tetragonal Tl₂MgSiSe₄ in I4̄2m, -1% biaxial strain in the (001) plane by r2SCAN meta-GGA -> E_strained − E_unstrained 0.993 meV atom⁻¹, mean biaxial stress (tension positive) -0.610 GPa
trigonal Cu₂CaSe₂ in P3̄m1 by vdW-DF-C09 (remark: without LO-TO splitting) -> highest phonon wavenumber at q = 0 (without LO–TO splitting) 223 cm⁻¹
tetragonal CuLiBa₂ in P4/mmm by HSE06 hybrid DFT (remark: doubtful) -> Fermi-surface average of vF 3.402 10⁵ m/s
hexagonal VNbCSn in P6̄m2 by rev-vdW-DF2 -> volume 15 A^3/atom
monoclinic ordered Ga₀.₅Al₀.₅P₀.₂₅Sb₀.₅As₀.₂₅ in C2 by DFT-LDA -> lowest zone-center optical phonon frequency (negative if imaginary) 72.53 cm⁻¹
tetragonal Al₂InLi₃Se₆ in I4̄ by MACE-MPA-0 (machine-learned potential) -> heat of formation -1.0 eV/atom
rhombohedral Be₄CdS₂Se₃ in R3m by r2SCAN meta-GGA -> electron effective mass 0.39 m_e
monoclinic ordered RbGaSe₀.₅Te₁.₅ in C2 by DFT (PBEsol) -> vt (polycrystal) 1.387 km/s, θD from elastic constants 141.2 K
orthorhombic YLaMg in Cmcm by HSE03+SOC -> electronic density of states near the Fermi level (within about 0.2 eV) 0.930 states/eV per atom
orthorhombic Ag₅Ti₃ in Amm2 by EAM (force field) -> G_VRH 32.53 GPa, isotropic Young's modulus in the Voigt–Reuss–Hill (VRH) scheme 89.10 GPa, highest zone-center phonon frequency of the computed cell 249.2 cm⁻¹, enthalpy of mixing ΔH_mix with respect to pure P63/mmc titanium and P63/mmc silver 1.574 meV atom⁻¹, ν_VRH 0.370, polycrystalline longitudinal sound velocity 4.412 km/s
BaMoF6 in R-3m by TASK -> calculated Eg 0.0 eV
BaCaAg2As2 in P-3m1, +1% biaxial strain in the (11-20) plane by LDA+SOC -> E_strained − E_unstrained 1.615 meV atom⁻¹, mean biaxial stress (tension positive) 1.104 GPa
tetragonal PdTi₈ in I4/mmm by r2SCAN meta-GGA (remark: without LO-TO splitting) -> highest phonon wavenumber at q = 0 (without LO–TO splitting) 260 cm⁻¹
epsilon-SnAg₃, +0.75% uniaxial strain along [010] by HSE06 hybrid DFT -> lowest zone-center optical phonon frequency (negative if imaginary) 62.67 cm⁻¹
trigonal AlB₅N₆ in P3m1, +1.5% biaxial strain in the (0001) plane by PET-OMAD-S (machine-learned potential) -> κl,avg (300 K) 156.0 W m-1 K-1, phonon thermal conductivity perpendicular to the c-axis at room temperature 199.9 W m-1 K-1, κL along the c axis at room temperature 68.00 W m-1 K-1, directionally averaged lattice thermal conductivity at room temperature without isotope scattering 186.4 W m-1 K-1
orthorhombic ordered Pd₂Si₀.₅Ge₀.₅ in Imma by HSE06 hybrid DFT -> electronic density of states near the Fermi level (within about 0.4 eV) 0.138 states/eV per atom
HfTi2S6 in P-31m by r2SCAN+D3(BJ) -> volume 20 A^3/atom
SrCaAuSb in F-43m by N12 -> lowest zone-center optical phonon frequency (negative if imaginary) 55.20 cm⁻¹
AlPS2Se2 in P1 by r2SCAN meta-GGA -> static relative permittivity 8
monoclinic SnGaAl₃Sb₂Te in Cm by PBEsol0+SOC -> enthalpy of mixing ΔH_mix from the I4̄2m end members Ga₄SnSb₂Te and Al₄SnSb₂Te 1.170 meV atom⁻¹
monoclinic Sn₂CuAs₃ in Cc by PET-MAD-S 1.6 (machine-learned potential) -> lowest zone-center optical phonon frequency (negative if imaginary) 47.17 cm⁻¹
Fe3Ni3Sb2As in P-6 by r2SCAN meta-GGA (remark: not the ground state; without LO-TO splitting) -> highest phonon wavenumber at q = 0 (without LO–TO splitting) 278 cm⁻¹
BaPdAlSi2 in I4mm by PET-OMAD-S (machine-learned potential) -> G_VRH 38.42 GPa, isotropic Young's modulus in the Voigt–Reuss–Hill (VRH) scheme 98.69 GPa, C11 123.3 GPa, C12 46.90 GPa, C13 56.74 GPa, C33 119.1 GPa
tetragonal GaIrZr₄ in I422 by MS-PBEl -> electronic density of states near the Fermi level (within about 0.2 eV) 0.905 states/eV per atom